First-principles data

According to PBE+D3(BJ)-ATM, ZrSnBa2O6 [P4/mmm] (remark: doubtful) has a hole mass (harmonic mean over directions) of 1.395 m_e.
According to r2SCAN, TaHfC2 [C2/m] (P4/mmm order) has a density of states within about 0.4 eV of the Fermi level of 0.252 states/eV per atom and an energy relative to the Cm order of 14.00 meV/atom.
At the r2SCAN level, ZrTa2C3 [P-3m1] (+1.2% biaxial strain in the (0001) plane) shows a strain normal to the (0001) plane of -0.763 %.
According to PBEsol, Ca3GeS [Imma] (-4.5% uniaxial strain along [010]) has a volume of 27 Å³/atom.
At the SevenNet-0 (machine-learned potential) level, Al3Cu2 [P-3m1] shows a formation energy of -0.2 eV/atom.
At the PBE level, NiCo2Si6 [I4/mmm] (-1.2% biaxial strain in the (001) plane) shows a volume of 13 Å³/atom.
According to PBE, NbZrSr2O6 [P4/mmm] has a formation energy of -3.0 eV/atom.
According to r2SCAN, VZrTiSi6 [P2] has a formation energy of -0.4 eV/atom.
According to GFN1-xTB (tight binding), NbWS4 [Cm] (-3% uniaxial strain along [010]) has a calculated band gap of 0.0 eV.
At the HSE06@PBE level, InAlN2 [P3m1] (+1.5% uniaxial strain along [0001], other dimensions held) shows a calculated smallest direct gap of 1.935 eV. In experiments on Al0.5In0.5N (alloy, wurtzite, P63mc), the optical gap is 2.56 eV (film, sputtered on sapphire, degenerate n-type 10^20-10^21 cm-3, Burstein-Moss shifted).
According to rSCAN, HfC [P6_3/mmc] (on the lattice of HfN) (remark: doubtful) has a mean Fermi velocity of 4.848 10⁵ m/s.
According to PBE, Zn2SeTe [P3m1] has a mean electron effective mass of 0.08 m_e.